Calculated properties

Formula	Space group	System	Theory	Remark	Result
the aqueous cleavage of the Si-O bond of SiF3-OSi(OSiH3)3 (a cluster model of SiO2) by water (helped by H3PO4)	-	3 further explicit waters, etchant at 1 mol/L, associative path	ωB97M-V/C-PCM//B3LYP-D4	this method missed its lab check	activation free energy at 25 °C (largest rise from the reactants or any earlier minimum) 39.8 kJ mol⁻¹; log10 k (Eyring, per bond, k in s⁻¹, 25 °C, 1 M etchant) 5.8
5-layer stack of InSe in AbbA BccB AbbA BccB CaaC stacking	-	bottom-up stacking notation, uppercase anions	rev-vdW-DF2 with spin-orbit coupling	not checked against measurements	change in average atomic-site electrostatic potential from layer 1 to layer 2 (numbered from the bottom up) 11.7 mV; change in average atomic-site electrostatic potential from layer 2 to layer 3 (numbered from the bottom up) 16.6 mV; change in average atomic-site electrostatic potential from layer 3 to layer 4 (numbered from the bottom up) -11.3 mV; change in average atomic-site electrostatic potential from layer 4 to layer 5 (numbered from the bottom up) -30.1 mV
a single Ta adatom on Ti(0001) under 3% of biaxial tension	-	-	GGA-PBEsol	functionals disagree on its spin	shortest interatomic distance to Ti at the equilibrium adsorption site (lowest in energy) 2.36 Å; height above the topmost atom of the clean surface at the most stable adsorption site 1.66 Å; size of the adatom's Hirshfeld spin moment at its lowest-energy binding site 0.22 μB
4H-carborundum	-	chlorine replacing carbon (ClC), 4H, 1×10²⁰ cm⁻³ neutral defects on hexagonal carbon sites, each with 1 unpaired electron	HSE06 (partly with r²SCAN force constants) + T-matrix and Boltzmann transport	the same calculation in r2SCAN missed its lab check; leaves out scattering by the defect's spin or reorientation; from a small supercell, whose images affect the defect strongly	average phonon-defect scattering rate at 2 THz due to force-constant changes only 0.14 ns⁻¹; average phonon-defect scattering rate at 3 THz due to force-constant changes only 0.88 ns⁻¹; average phonon-defect scattering rate at 4 THz due to force-constant changes only 3.7 ns⁻¹; average phonon-defect scattering rate at 6 THz due to force-constant changes only 39 ns⁻¹; average phonon-defect scattering rate at 8 THz due to force-constant changes only 150 ns⁻¹; average phonon-defect scattering rate at 12 THz due to force-constant changes only 120 ns⁻¹
MgCp2 adsorbed on bare monoclinic HfO2(-111)	-	molecular adsorbate, areal density 0.76 nm⁻²	ωB97M-V//r²SCAN+rVV10	not checked against measurements; partly dissociated, with a bond stretched by over 18%	binding energy to the surface (negative if bound) -2.67 eV
hexagonal TaB2 (tantalum diboride)	P6/mmm	gallium replacing tantalum (GaTa)	r2SCAN meta-GGA	-	QTAIM atomic charge q(Ga) 1.10 e; Ga magnetic moment 0 μB; V_rel 0.8 Å^3; nearest Ga–B separation 2.42 Å; nearest Ga–Ta separation 3.09 Å
bare wurtzite ZnO(10-10)	-	reaction SiH2(NEt2)2 → SiH2(NEt2)* + NEt2* (dissociative adsorption), 1.34 nm² cell	transition-state theory on RPBE//r²SCAN+rVV10	r2SCAN+rVV10 missed its lab check on barriers; a higher saddle may lie on the way; crowded by its periodic images; the saddle may be that of another motion	log10 k (s⁻¹) for barrier crossing from the adsorbed state, 100 °C 10.9; log10 k (s⁻¹) for barrier crossing from the adsorbed state, 200 °C 11.4; log10 k (s⁻¹) for barrier crossing from the adsorbed state, 300 °C 11.7; log10 k (s⁻¹) for barrier crossing from the adsorbed state, 400 °C 11.9
product complex of the gas-phase protolysis Sc(Me-amd)3 + CH3OH → Sc(Me-amd)2(CH3O) + HMe-amd	-	singlet; HMe-amd: N,N'-dimethylacetamidine, Me-amd: N,N'-dimethylacetamidinate	ωB97M-V//ωB97X-D3(BJ)	not checked against measurements	ΔH(298 K) relative to separated reactants -90.0 kJ mol⁻¹
InGaZnO4 (R3m) with Si on 4% of the Zn sites (4.9×10²⁰ cm⁻³)	-	crystal with Ga and Zn in separate layers, periodic array of neutral dopants, at the undoped r2SCAN lattice, site symmetry m, no spin-orbit coupling	r2SCAN meta-GGA	not checked against measurements	Fermi energy measured from the bottom of the conduction band 1.122 eV
hydroxylated (-111) surface of monoclinic ZrO2 with 4.5 bridging OH groups per nm²	-	band of the Zr-O stretch of O bonded to Hf and Zr (mixed with the antisymmetric Zr-O stretch of O bonded to Hf and three Zr; one mode per cell) at the reacting site before the step O-HfCl3* + H2O → O-HfCl2(OH)* + HCl (earlier: HfCl4 binds at O-H and loses Cl as HCl), in-plane cell area of 1.3 nm²	r²SCAN+rVV10	not checked against measurements; less sure, as it couples to atoms that were held	infrared intensity I_⊥ (per cell, field perpendicular to the surface plane) 23 km/mol
diffusion of the pair of substitutional Sn and a vacancy on Si sites along the (131) twin boundary in C54 TiSi2	-	a < b < c	GGA-PBEsol	not checked against measurements	ΔE_m ([10-1]) 1.55 eV; migration barrier in the plane, perpendicular to [10-1] 2.03 eV; minimum migration barrier over directions, relative to the bulk value 0.62 eV; migration barrier in the easiest direction minus the bulk's, plus the segregation energy -0.88 eV
initially bare Al(100), after adsorbing 12.6 I per nm²	-	removal of one surface atom as AlI3(g), 1.27 nm² cell	r²SCAN+rVV10	not checked against measurements; a lower structure may exist; a rebuilt layer, which a real surface needn't reach; an upper bound	removal energy of the most easily removed site found, with surface species providing any ligands 0.61 eV
zinc-blende GaP	F-43m	Pt on Ga's site, charge +1, spin 1, about Cs symmetry, nucleus: Ga with 4 P at 2.35 to 2.38 Å, 3.86 Å from the atom with the most spin, mean of 2 alike	HSE06 hybrid DFT	the ground state is unsure; rough, as it's sensitive to the k-mesh; the isotropic part lacks core polarization	A_iso(⁶⁹Ga) 26.6 MHz; dipolar hyperfine coupling T(⁶⁹Ga) (A∥ = A_iso + 2T) 3.71 MHz
amorphous In-Zn oxide (In:Zn = 1:2)	-	In atom (neighbours O at 2.09, 2.11, 2.12 and 2.22 Å; nearest metal Zn at 2.99 Å; 1.99 Å from the defect) with the most spin in its sphere at an O vacancy with one H 2.0 Å away (charge 0; as H on metal; the missing O was bonded to 2 In and 2 Zn; the metals nearest to the vacant site are Zn at 1.9 Å, In at 2.0 Å, In at 2.2 Å, Zn at 3.0 Å and Zn at 3.3 Å)	r2SCAN meta-GGA	a learned potential made the glass; it may ionize in a larger cell; this form is never the stable one in HSE06	s contribution to the local spin moment in the PAW sphere 0.047 electrons; p-electron spin moment of the atom within its PAW sphere 0.055 electrons; d-projected spin population within the atomic PAW sphere 0.010 electrons
nitrogen diffusion in bulk face-centered cubic copper	-	-	r2SCAN meta-GGA	this method missed its lab check	migration energy of the N interstitial 1.08 eV
Ge(111), with one H on each top Ge atom	-	etch step (*Ge)SiH2Cl + HCl(g) → *GeH + SiH2Cl2(g) (HCl breaking the last Si-Ge back bond), 1.25 nm² cell	RPBE//r²SCAN+rVV10	not checked against measurements	E_ads = E(surface + reactant) − E(surface) − E(reactant) 0.02 eV; reaction energy ΔE_r (free reactants → free products) -0.73 eV; energy change on forming the adsorbed products from the separated reactants -0.54 eV; desorption energy E_des of the volatile product -0.19 eV
hexagonal V2AlC (vanadium aluminium carbide)	P63/mmc	vacancy-mediated migration of titanium, substituting for Al, as a complex with a vacant Al site	r2SCAN meta-GGA	not checked against measurements; activation energies built on it missed their lab check	in-plane migration barrier, (001) plane 1.10 eV; energy of the highest solute–vacancy exchange transition state above the lowest-energy solute–vacancy pair 1.10 eV
HfSi2	Cmcm	free-standing 0.83 nm thick (110) film, 14 atomic layers, both faces Si-terminated and cut 0.38 Å above the next Si layer, 300 K, current along [001]	PBEsol on rescaled r²SCAN geometries	not checked against measurements	ballistic conductance per unit width for a Fermi level shift of -0.2 eV 5.68 G₀/nm; ballistic conductance per unit width for a Fermi level shift of -0.1 eV 4.94 G₀/nm; ballistic conductance per unit width for a Fermi level shift of +0.1 eV 4.54 G₀/nm; ballistic conductance per unit width for a Fermi level shift of +0.2 eV 4.33 G₀/nm
6-fold site of α-AlF3(01-12)	-	reaction Al* + N2H4(g) → Al(N2H4)* at a top Al atom (originally bonded to 6 F), surface area of 1.92 nm² per cell	HSE06-D3(BJ)//r²SCAN+rVV10	not checked against measurements; a state may be metastable	reaction energy of the ligand's uptake -2.44 eV
antiparallel MgBr2/SnSe2 heterobilayer with AbC BaC stacking (MgBr2 on top)	-	anion positions in capital letters, lowest plane first, strained to remove the lattice mismatch	HSE06 on r²SCAN+rVV10 geometries	not checked against measurements	VBM with respect to the top-side vacuum level (at 0.25 of the way from Γ to M) -6.455 eV; fraction of the VBM state localized on layer 1 from the bottom 100 %; fraction of the VBM state localized on layer 2 from the bottom 0.00 %; conduction band minimum at M relative to the top vacuum level -4.989 eV; contribution of layer 1 from the bottom to the conduction band minimum 99 %; contribution of layer 2 from the bottom to the conduction band minimum 1 %
the gas-phase ligand exchange ScBr3 + In(CH3)3 → Sc(CH3)Br2 + In(CH3)2Br	-	-	collision-limit rate theory on CCSD(T)//ωB97X-D3(BJ)	not checked against measurements; no saddle was found, and the real rate may be far lower; the pair may be trapped as a complex	log10 of the upper-bound bimolecular rate constant in cm³/(molecule·s) at 100 °C (high-pressure limit) -15.0; log10 of the upper-bound bimolecular rate constant in cm³/(molecule·s) at 200 °C (high-pressure limit) -13.7; log10 of the upper-bound bimolecular rate constant in cm³/(molecule·s) at 300 °C (high-pressure limit) -12.7; log10 of the upper-bound bimolecular rate constant in cm³/(molecule·s) at 400 °C (high-pressure limit) -12.1
amorphous In-Ga mixed oxide with a molar In-to-Ga ratio of 1:5	-	O atom (bonded to 3 Ga; 3.03 Å from the defect) at an O vacancy (charge 0; the missing O was bonded to 1 In and 2 Ga; nearest metals Ga at 1.5 Å, Ga at 1.7 Å, In at 2.2 Å, Ga at 3.5 Å and Ga at 3.6 Å)	r2SCAN meta-GGA	such values missed their lab check; a learned potential made the glass	C_Q(¹⁷O) 5.19 MHz; asymmetry η_Q of the quadrupole coupling tensor 0.39
the reaction Ru(C6H6)(chd)* → Ru(cyclo[CCHCHCHCHCH])(chd)* + H* on Ru(10-15) precovered with 5.9 CO per nm²	-	1.69 nm² cell, chd: 1,3-cyclohexadiene	harmonic transition-state theory on rev-vdW-DF2	this method missed its lab check on clean surfaces' barriers; any barrier to entering the layer is left out; may be too fast, as any rise to the separated fragments isn't counted	log10 of the reactive sticking probability at 300 °C, assuming no blocking by the layer 0.0
sinoite (disilicon dinitride oxide)	-	fluorine replacing oxygen (FO), μ_tot(q = 0) = 1 μB, μ_tot(q = -1) = 0 μB, q = -1 in a metastable atomic configuration	HSE06 hybrid DFT	one charge is never the lowest (negative U); such energies were too low in their lab check	vertical emission energy for radiative electron capture at charge state 0 0.58 eV; optical ionization energy (vertical) for electron detrapping from charge -1 3.45 eV; vertical emission energy for radiative hole capture at charge state -1 3.14 eV; optical ionization energy (vertical) for hole detrapping from charge 0 6.02 eV